Simulation summary

r2SCAN+rVV10 predicts that the BiOCl (001) (P4/nmm)/Ge (100) (Fd-3m) interface has a work of separation of 0.408 J m⁻², a d_min (film–substrate) of 2.72 angstrom and an interfacial dipole energy of -0.0213 eV.
r2SCAN+rVV10 with HSE06 band edges gives Sb₂Te₃ monolayer in contact with NbC (100) (remark: the sheet didn't stay whole; this method failed a lab check: a barrier's change between two contacts, against spectra) a Schottky barrier to the conduction band of -0.356 eV and a Schottky barrier to the valence band of 1.09 eV.
r2SCAN+rVV10 with HSE06 band edges gives KTaO₃ (100) (Pm-3m) deposited on PbTiO₃ (100) (P4mm) a VBO (KTaO₃ − PbTiO₃) of -1.92 eV and a CBO (KTaO₃ − PbTiO₃) of -1.35 eV.
derived from HSE06 and from an estimate of the branch point (r2SCAN) predicts that SnCd₂GeN₄ (I-4) has a shifted BPE referenced to the bottom of the conduction band of 0.59 eV.
r²SCAN gives TiGe₂ on GaP (001) an interfacial energy γ of 0.892 J m⁻².
r2SCAN+rVV10 with HSE06 band edges gives NdOCl (001) (P4/nmm) deposited on CdTe (100) (F-43m) (remark: 4f levels left out) a VBO (NdOCl − CdTe) of -2.99 eV and a CBO (NdOCl − CdTe) of 1.65 eV.
r2SCAN+rVV10 gives the YCuS₂ (100) (Pnma)/Ba₃TiS₅ (001) (I4/mcm) interface a work of separation of 0.926 J m⁻², a d_min (film–substrate) of 2.23 angstrom and an interfacial dipole energy of 0.628 eV.
r²SCAN gives SnIn₂ZnP₄ (I-42m) a net spin moment of 0.0 μB/atom.
r2SCAN+rVV10 with HSE06 band edges predicts that Ta₂O₅ (110) (C2/c) deposited on AlInP₂ (100) (P-4m2) [zincblende (110)] has a VBO (Ta₂O₅ − AlInP₂) of -3.45 eV and a CBO (Ta₂O₅ − AlInP₂) of -0.950 eV.
r2SCAN+rVV10 predicts that the RbF (100) (Fm-3m)/Rb₂HgO₂ (001) (I4/mmm) interface has a work of separation of 0.569 J m⁻², a d_min (film–substrate) of 2.68 angstrom and an interfacial dipole energy of 1.07 eV.
r2SCAN+rVV10 predicts that the SrTe (100) (Fm-3m)/GaN (10-10) (P6₃mc) interface has a work of separation of 0.740 J m⁻², a d_min (film–substrate) of 2.55 angstrom and an interfacial dipole energy of -0.928 eV.
r²SCAN gives CoWTi₂ (P4/mmm) a density of 9.60 g cm⁻³, an energy above the lowest-energy combination of other phases of 79 meV per atom, an E_coh of 5.67 eV/atom and a DOS at EF of 0.67 per eV per atom.
r2SCAN+rVV10 predicts that Fm-3m Au(111) on Pnma Pt3Ge2(100) has a work of separation of 2.58 J m⁻², a d_min (film–substrate) of 2.67 angstrom and a contact potential difference Φ(Au) − Φ(Pt₃Ge₂) of 0.0949 eV.
r2SCAN+rVV10 with HSE06 band edges gives HgCdO₂ (11-1) (C2/m) deposited on Zn₃Mo₂O₉ (001) (P2₁/m) a VBO (HgCdO₂ − Zn₃Mo₂O₉) of 0.377 eV and a CBO (HgCdO₂ − Zn₃Mo₂O₉) of -2.18 eV.
r2SCAN+rVV10 predicts that the BaMgF₄ (010) (Cmc2₁)/InGaO₃ (11-20) (P6₃/mmc) interface has a work of separation of 0.770 J m⁻², a d_min (film–substrate) of 2.17 angstrom and an interfacial dipole energy of 0.0327 eV.
r²SCAN predicts that Al₁₅NbTa₂Zr₂ (I4mm) has a density of 5.29 g cm⁻³, an E_coh of 4.80 eV/atom and a DOS at EF of 0.258 per eV per atom.
r2SCAN+rVV10 with HSE06 band edges predicts that Al₂TiO₅ (010) (Cmcm) deposited on GaAs (110) (F-43m) has a VBO (Al₂TiO₅ − GaAs) of -3.70 eV and a CBO (Al₂TiO₅ − GaAs) of -0.285 eV.
r2SCAN+rVV10 with HSE06 band edges gives BaSnO₃ (100) (Pm-3m) deposited on TeO₂ (101) (P4₁2₁2) a VBO (BaSnO₃ − TeO₂) of -0.164 eV and a CBO (BaSnO₃ − TeO₂) of -1.70 eV.
r2SCAN+rVV10 predicts that the V (100) (Im-3m)/Ge (100) (Fd-3m) interface has a d_min (film–substrate) of 2.40 angstrom and an interfacial dipole energy of -0.650 eV.
r2SCAN+rVV10 with HSE06 band edges predicts that CaS (100) (Fm-3m) deposited on CdP₂ (100) (Pna2₁) has a VBO (CaS − CdP₂) of -1.03 eV and a CBO (CaS − CdP₂) of 0.250 eV.
r2SCAN+rVV10 with HSE06 band edges gives PbF₂ (111) (Fm-3m) deposited on GeSb₂Te₄ (0001) (R-3m) a VBO (PbF₂ − GeSb₂Te₄) of -2.65 eV and a CBO (PbF₂ − GeSb₂Te₄) of 2.56 eV.
r2SCAN+rVV10 with HSE06 band edges predicts that R3m MoS2(0001) on P4/nmm LaOF(101) has a VBO (MoS₂ − LaOF) of 1.21 eV and a CBO (MoS₂ − LaOF) of -3.78 eV.
r²SCAN predicts that Cu on Si(111) has an interfacial energy γ of 0.695 J m⁻².
r²SCAN predicts that Pd₈Mg₂P (P4/mmm) has a density of 9.29 g cm⁻³, an energy above the lowest-energy combination of other phases of 6 meV per atom, an E_coh of 4.15 eV/atom and a DOS at EF of 0.44 per eV per atom.